## gaseous GaMe2(tBu), name: (tert-butyl)dimethylgallium
B2GP-PLYP-D3(BJ)//ωB97X-D3(BJ) results
remark: not checked against measurements; the ion is at best metastable
electron affinity (adiabatic): 0.01 eV
anion VDE: 0.75 eV

## the intermediate in the aqueous cleavage of the Si-Ge bond of SiH(SiH3)2-GeH3 (a cluster model of SiGe) by HF2⁻, 3 further explicit waters, etchant at 1 mol/L, associative path; at this point: adduct
ωB97M-V/SMD//B3LYP-D4 results
Si(central)–Ge(leaving) Wiberg index: 0.78
IAO charge on the central Si atom: 0.34 e
charge of the departing Ge atom in the intrinsic atomic orbital basis: 0.02 e
Wiberg bond index (WBI) for the new Si-F bond: 0.23

## ZB InAs, tin substitutional on arsenic, charge -1, no free-carrier scattering, 1e20 defects/cm³
PBEsol (partly with r2SCAN force constants) + T-matrix and Boltzmann transport results
remark: the same calculation in r2SCAN missed its lab check on dopants that give free carriers; the defect's scattering is probably a little low; the host's gap nearly or wholly closes in this functional
lattice thermal conductivity at 300 K with defect scattering from force-constant changes only: 15.7 W/m·K

## interstitial H in amorphous In-Ga-Zn-O with an In:Ga:Zn atomic ratio of 5:1:3
DD-PBE0 results
remark: a learned potential made the glass; not checked against measurements; leaves out levels buried in the valence band; some of its traps are shallow in r2SCAN, and may ionise in a larger cell
standard deviation over sites of the filled Kohn-Sham defect level (charge -1, as a hydroxyl beside two trapped electrons): 0.37 eV